{"compound": "amorphous SiO2 with 4.1 OH per nm²", "system": "reaction WCl5 → WCl4* + Cl*, 1.45 nm² cell, gas at 10 Pa", "method": "transition-state theory on rev-vdW-DF2//r²SCAN+rVV10", "remark": "this method missed its lab check on sticking probabilities; one patch of a glass that a learned potential made; the slab has a lower form; with estimated vibrations", "log10(r_net / s⁻¹) per site at 150 °C, competing reactions neglected": -24.4, "log10(r_net / s⁻¹) per site at 250 °C, competing reactions neglected": -19.8, "log10(r_net / s⁻¹) per site at 350 °C, competing reactions neglected": -16.7, "log10(r_net / s⁻¹) per site at 450 °C, competing reactions neglected": -14.5}
{"compound": "scandium trialuminide", "space_group": "Pm-3m", "system": "freestanding (111) thin film (t = 1.89 nm), 8-atomic-layer slab, ordered H adsorption on the top side at a coverage of 3.5 × 10¹⁴ atoms/cm², conduction along [1-21] at 300 K", "method": "RPBE on rescaled r²SCAN geometries", "remark": "not checked against measurements", "width-normalized ballistic conductance at ΔE_F = -0.2 eV [G₀/nm]": 10.0, "width-normalized ballistic conductance at ΔE_F = -0.1 eV [G₀/nm]": 8.90, "width-normalized ballistic conductance at ΔE_F = +0.1 eV [G₀/nm]": 8.83, "width-normalized ballistic conductance at ΔE_F = +0.2 eV [G₀/nm]": 8.90}
{"compound": "cobalt aluminide", "space_group": "Pm-3m", "system": "one C atom captured by the Al monovacancy, C coordinated by 4 Co and 1 Al", "method": "PBEsol on rescaled r²SCAN geometries", "remark": "not checked against measurements; run without spin, though r2SCAN would give the crystal moments", "binding energy E_b between the vacancy and the C interstitial (zero-point vibrations omitted, positive if binding is favourable) [eV]": 2.49, "C–vacancy binding energy (relative to interstitial C, positive for attraction, with r2SCAN ZPE correction) [eV]": 2.52}
{"compound": "gaseous BH2(CF3)", "system": "name: (trifluoromethyl)borane", "method": "r²SCAN-D4//ωB97X-D3(BJ)", "remark": "not checked against measurements", "vertical electron affinity [eV]": 0.88, "EA_adiab [eV]": 1.21, "negative-ion vertical detachment energy [eV]": 1.43}
{"compound": "silicon", "space_group": "P6_3/mmc", "system": "prism-plane stacking fault with (11-20) fault plane, fault vector 1/2[1-101]", "method": "PBEsol on r²SCAN geometries", "remark": "not checked against measurements", "fault energy per unit area [mJ/m²]": 533}
{"compound": "a free-standing (111) film of 5 cation layers cut from polar orthorhombic (Pca21) Hf0.5Zr0.5O2", "system": "polar axis c, Hf and Zr in alternate planes, with 1 × (F⁻ added on the positive face and O replaced by F on the negative face) per 45 Å² cell", "method": "r²SCAN+rVV10", "remark": "not checked against measurements", "mean M–(μ_4-O) bond distance on the face with negative bound charge [angstrom]": 2.18, "avg. O Bader charge (bound to 4 cations, negative polar face) [e]": -1.33}
{"compound": "Si-O scission intermediate (SiO2 model cluster: Si(OSiH3)3-OH, etchant: F⁻, solvent: water)", "system": "3 further explicit waters, etchant at 1 mol/L, associative path; at this point: adduct", "method": "ωB97M-V/SMD//B3LYP-D4", "WBI of the Si–O bond to the leaving group": 0.69, "IAO partial charge of the central Si [e]": 1.89, "net atomic charge of the leaving O from IAO population analysis [e]": -0.88, "Wiberg bond index of the newly formed Si–F bond": 0.44}
{"compound": "zinc blende Al0.83Sc0.17N with Y on 8.33% of the cation sites", "system": "stress-free, one quasi-random Al36Sc8Y4N48 cell", "method": "PBEsol", "remark": "not checked against measurements", "unit-cell edge length a [angstrom]": 4.524}
{"compound": "two-atom system of uncharged Ni and Pt in free space", "system": "lowest-energy state found, with respect to the isolated atoms", "method": "scalar-relativistic Hartree-Fock", "remark": "not checked against measurements", "energy relative to the separated atoms at R = 0.8 Å [eV]": 432.7, "energy relative to the separated atoms at R = 0.9 Å [eV]": 257.8}
{"compound": "cubic AlRh", "space_group": "Pm3̄m", "system": "Rh-site Cl", "method": "PBEsol + defect scattering theory", "remark": "not checked against measurements", "Δρ_0/c in the dilute limit [μΩ cm per at.%]": 46.7}
{"compound": "surface reaction IrCl(CO)2_ads → Ir(CO)2_ads + Cl_ads on single-crystal Ir(111)", "method": "harmonic transition-state theory on rev-vdW-DF2", "remark": "this method missed its lab check on barriers", "base-10 logarithm of the forward reaction rate constant in s⁻¹ at 200 °C": 9.9, "base-10 logarithm of the forward reaction rate constant in s⁻¹ at 300 °C": 10.5, "base-10 logarithm of the forward reaction rate constant in s⁻¹ at 400 °C": 11.0, "log10 of the reverse rate constant in s⁻¹ at 300 °C, per site at unit coverages": 10.9}
{"compound": "gaseous Sn(NHMe)(NEtMe)⁺", "system": "doublet, cation of: (ethylmethylamido)(methylamido)tin", "method": "ωB97X-D3(BJ)", "Hirshfeld charge on Sn [e]": 0.57, "Hirshfeld charge on the methylamido ligand [e]": -0.03, "q_Hirshfeld(NEtMe) [e]": 0.46, "Hirshfeld spin density on Sn": 0.02, "Hirshfeld spin population on the methylamido ligand": 0.03, "Hirshfeld spin population on the NEtMe ligand": 0.95}
{"compound": "polar orthorhombic (Pca21) HfO2 with Be on 6.25% of the cation sites and compensating vacancies on 3.12% of the O sites", "system": "stress-free, one quasi-random Hf30Be2O62 cell", "method": "r²SCAN+rVV10", "unit-cell volume per cation site [Å³]": 33.06, "mean anion polar displacement (fluorite reference) [angstrom]": 0.220}
{"compound": "a-InGaZnO4 functionalized with OH at 6.9 groups/nm²", "system": "surface Zn atom (bonded to 4 O; 2.6 Å below the adsorbate-free surface's top heavy atom) beside the adsorbed product of the step O-ZrCl3* + H2O → O-ZrCl2(OH)* + HCl (earlier: ZrCl4 binds at O-H and loses Cl as HCl), coverage 0.86 × 10¹⁴ cm⁻²", "method": "PBEsol ΔSCF on r²SCAN+rVV10 geometries", "remark": "its lab check passed, but had no case like this; one small patch, and a learned potential made the glass; the surface is metastable, as it has a lower form; its calibration, in a metal, may not carry over; the product may have lower forms", "zinc 2p3/2 ionisation energy referred to the adsorbate-free surface's vacuum level after calibration against a single measured line [eV]": 1025.77}
{"compound": "the reaction Al(iPr-amd)(CH3)* → Al(CH3)* + iPr-amd* on Al-terminated θ-CuAl2(001)", "system": "iPr-amd: N,N'-diisopropylacetamidinate", "method": "RPBE//rev-vdW-DF2", "remark": "the saddle has no imaginary mode on a rigid slab", "activation barrier relative to the adsorbed reactant [eV]": 0.82}
{"compound": "dissociative electron attachment to gas-phase SiHF yielding SiH⁻ + F", "method": "B2GP-PLYP-D3(BJ)//ωB97X-D3(BJ)", "remark": "not checked against measurements", "thermochemical threshold at 0 K [eV]": 4.96}